DFT results

monoclinic ordered Hf1.5Zr2.5CN (C2, no. 5) was studied in OFR2 (remark: doubtful: it includes the strain energy of another functional's geometry), where its energy of mixing from Zr4CN and Hf4CN in the I-4m2 structure equals -1.727 meV/atom.